Simulation summary

ClF₃/α-Al₂O₃(0001) (clean surface), not dissociated, surface concentration 0.73E14 cm-2 by rev-vdW-DF2//r²SCAN+rVV10 (remark: not checked against measurements; at best metastable, as a reacted form is lower in r2SCAN+rVV10) => electronic adsorption energy ΔE_ads, exothermic negative -1.08 eV
hydroxylated rutile SnO₂(110) with 4.7 terminal and 4.7 bridging OH groups per nm², reaction O-InMe2* + H2O → O-InMe(OH)* + CH4 (co-reactant's ligand exchange; following O-H* + InMe3 → O-InMe2* + CH4; the grafted In is bonded to one O and one OH of the surface), 1.29 nm² simulation cell by r²SCAN+rVV10 (remark: sensitive to the slab's thickness) => zero-point energy correction to the activation energy from the adsorbed state -0.14 eV, zero-point energy correction to the transition-state energy relative to the separated reactants -0.04 eV, change in zero-point energy on adsorption, before reaction 0.10 eV, ΔZPE of reaction (separated reactants → separated products) 0.02 eV
reaction Hf(N(CH₃)₂)4(g) + SiH₄(g) → Hf(N(CH₃)₂)3(SiH₃)(g) + HN(CH₃)₂(g) by ωB97M-V//ωB97X-D3(BJ) => Eckart tunneling correction factor for the highest transition state at 100 °C 3.2, Eckart tunneling correction factor for the highest transition state at 200 °C 2.1, Eckart tunneling correction factor for the highest transition state at 300 °C 1.6, Eckart tunneling correction factor for the highest transition state at 400 °C 1.4
Ag in place of one Ru atom 4.3 Å below the Al-terminated RuAl(100) surface by rev-vdW-DF2 => vertical offset of Ag above the highest atoms of the clean substrate -4.28 Å, Ag off-centering distance 0.02 Å, nearest-neighbor Ag–Al distance 2.69 Å, nearest-neighbor Ag–Ru distance 2.95 Å, Bader effective charge of Ag -0.99 e, maximum host-atom displacement 0.12 Å
gaseous HfCl2(NMe2), name: dichloro(dimethylamido)hafnium by ωB97M-V without VV10//ωB97X-D3(BJ) => electric dipole moment 3.03 D
amorphous InGaZnO₄ cooled from the melt at 270 K/ps, Zn atom (bonded to 4 O; 3.68 Å from the defect) at an O vacancy (charge 0; the missing O was bonded to 1 In, 1 Ga and 1 Zn; nearest metals Ga at 1.6 Å, In at 2.4 Å, Zn at 2.5 Å, Zn at 2.8 Å and In at 3.0 Å) by HSE06 on r²SCAN geometries (remark: such values missed their lab check; a learned potential made the glass; it may ionize in a larger cell) => ⁶⁷Zn quadrupolar coupling constant C_Q 19.3 MHz
cation-anion co-doped m-ZrO₂ (P21/c), Sc on 12.5% of cation sites, F on 6.25% of anion sites, cell and ions relaxed to zero stress, single Zr₂₈Sc₄O₆₀F₄ SQS cell by r²SCAN+rVV10 (remark: not checked against measurements) => relative energy with respect to the ferroelectric Pca2_1 phase -31.8 meV per formula unit
amorphous In-Ga-Zn oxide (In:Ga:Zn = 1:3:2), In atom (bonded to 6 O; 3.89 Å from the defect) at an O vacancy holding two H (charge +2; as one H on metal and a hydroxyl; the missing O was bonded to 2 In and 1 Ga; nearest metals Ga at 1.9 Å, In at 2.1 Å, In at 2.2 Å, Ga at 3.2 Å and Ga at 3.2 Å) by HSE06 on r²SCAN geometries (remark: such values missed their lab check, which had only other elements; a learned potential made the glass) => C_Q (e²qQ/h) of ¹¹⁵In -282 MHz
CsCl-type OsSi by DFT (PBEsol) (remark: not checked against measurements) => AFS (sum of spin-up and spin-down) 19.6 Å⁻², average Fermi velocity 12.2 ×10⁵ m/s, DOS at EF 0.137 states/(eV atom)
HfO2 (space group Pca21), interstitial Pd, with the pure elements as reservoirs by HSE06 hybrid DFT (remark: a lower state may be missing; a hybrid suits this metal reservoir poorly; not checked against measurements) => E_form (EF at midgap) 5.44 eV, stable charge state q at midgap EF 0.00 e, formation energy E_f of the defect with charge +4 for a Fermi level at the top of the valence band -2.08 eV, formation energy E_f of the defect with charge +2 for a Fermi level at the top of the valence band 0.05 eV, formation energy E_f of the defect with charge +1 for a Fermi level at the top of the valence band 2.51 eV, formation energy E_f of the defect with charge 0 for a Fermi level at the top of the valence band 5.44 eV
Ba3Cd2As4 (space group C2/m), r2SCAN structure, axes b < c < a by PBEsol + Boltzmann transport with a constant relaxation time (remark: the same calculation in r2SCAN missed its lab check on Hall coefficients for a constant mean free path; without dispersion, so weakly bound layers or chains may lie too far apart; its Fermi surface is small, so slight doping could change this greatly; it has a gap, or nearly one, in some functional, so may be no metal; a component's sign depends on the scattering that is assumed; so anisotropic that a polycrystal's value can lie far from the mean) => orientationally averaged weak-field ordinary Hall coefficient at 295 K 80.9 ×10⁻¹⁰ m³/C
otherwise H-passivated Si(001)-2×1 surface, reaction BCl3(g) → BCl2* + Cl* (dissociative adsorption) at the two atoms of one dimer (bare Si and bare Si), 2.36 nm² simulation cell by rev-vdW-DF2//r²SCAN+rVV10 (remark: not checked against measurements) => reaction energy relative to the separated reactants -2.30 eV
amorphous gallium zinc oxide with an atomic Ga:Zn ratio of 1:5, H atom (neighbours Zn at 1.58 Å (which has 2 O), Ga at 1.85 Å (4 O); nearest O at 2.48 and 2.56 Å) at an O vacancy holding one H (charge 0; as H on metal; the missing O was bonded to 1 Ga and 3 Zn; nearest metals Ga at 1.7 Å, Zn at 2.1 Å, Zn at 2.1 Å, Zn at 2.5 Å and Ga at 3.2 Å) by HSE06 on r²SCAN geometries (remark: a learned potential made the glass; this form is never the stable one in HSE06) => integrated s spin density within the atom's PAW sphere 0.010 electrons
gas-phase fragmentation of the loose ion–neutral complex CHClBrI⁻ to Br⁻ + CHClI by ωB97M-V//ωB97X-D3(BJ) (remark: not checked against measurements) => dissociation energy (T = 0 K) 0.72 eV
m-HfO₂(001) between two Ti₃AlC(001) contacts, Al atom (bonded to 8 Ti at 2.66 to 2.78 Å and 1 La at 3.31 Å; bonded to the added La; 0.4 Å into the electrode from the electrode's outer plane) at La on Hf's site (2.8 Å into the monoclinic HfO2(001) from the electrode's outer plane) in a stack by r²SCAN ΔSCF (remark: atoms' shifts narrowly missed their lab check; one small model of the interface; the stack's own moments are left out; the frozen core made Al's shifts 12% off in test molecules) => ΔEB(Al 2p) relative to the same atom in the defect-free system -0.15 eV
Cu (space group Fm-3m, no. 225), freestanding 1.79 nm (100) film, 10-atomic-layer-thick film by r2SCAN meta-GGA (remark: this method missed its lab check on elements' work functions) => work function 4.53 eV
HfZrO₄ (space group Pc, no. 7), substitutional Ge impurity at the Hf site, polar orthorhombic phase, Hf and Zr in alternate (001) planes, charge -1, spin 1/2, about C1 symmetry, nucleus: O with 2 Zr at 2.12 to 2.19 Å, 1 Hf at 2.20 Å and 1 Ge at 2.31 Å, 2.31 Å from the atom with the most spin by r²SCAN on HSE06 geometries (remark: this charge is never the stable one) => eQV_zz/h at the ¹⁷O nucleus 1.11 MHz, site spin magnetisation (Voronoi-cell integration) 0.092 electrons
CH₂OH* → CHOH* + H* on Ru(0001) by RPBE//rev-vdW-DF2 (remark: not checked against measurements) => reaction energy with each species adsorbed separately -0.20 eV
a Si dangling bond (backed by three O) near the interface of SiO2 on Si(001) (model 2), 2.6 Å into the amorphous SiO2 from interface 1, total charge 0, reaction: Si• + HF → Si-F + H by HISS (remark: one path at one site in one model; the released atom ends up bonded, not free; may include a change elsewhere in the stack; the reactants have a lower arrangement; not checked against measurements) => ΔE‡ (forward) 0.43 eV
surface reaction CHC(ads) + O(ads) → C2(ads) + OH(ads) on W(110) by RPBE//rev-vdW-DF2 => ΔE‡ from the separately adsorbed reactants 1.91 eV
wurtzite ZnO alloyed with Li and Ga at 4.17% and 4.17% of the cation sites, respectively, cell and ions relaxed to zero stress, single Zn₄₄Li₂Ga₂O₄₈ SQS cell by r²SCAN+rVV10 (remark: not checked against measurements) => cell length a 3.220 Å, c lattice parameter 5.181 Å
Mo((CH3)3CN)2(CH3NCH2)(N(CH3)2) adsorbed on Mo(111) by RPBE//rev-vdW-DF2 (remark: the same calculation in rev-vdW-DF2 missed its lab check) => ΔE_form (ref. Mo(s), CH₄(g), NH₃(g), H₂(g)) 12.40 eV
HF attack on a SiF₃-SnH₃ cluster representing SiGeSn with Si–Sn bond rupture in aqueous medium, 3 additional explicit H₂O, etchant at 1 mol L⁻¹, associative reaction path by LC-ωPBE-D3(BJ)/SMD//B3LYP-D4 (remark: this method missed its lab check) => G(product complex) − G(separated reactants) at 25 °C -76.7 kJ mol⁻¹
Cd₃In (space group Pm-3m, no. 221) by r2SCAN meta-GGA (remark: not checked against measurements; the lattice has imaginary phonons at 295 K in one or more functionals) => areal ballistic conductance for transport normal to the (001) plane 0.883 ×10¹⁵ S/m², areal ballistic conductance for transport normal to the (110) plane 0.876 ×10¹⁵ S/m², areal ballistic conductance for transport normal to the (111) plane 0.863 ×10¹⁵ S/m², ⟨G/A⟩ in the ballistic limit, averaged over all plane normals 0.873 ×10¹⁵ S/m²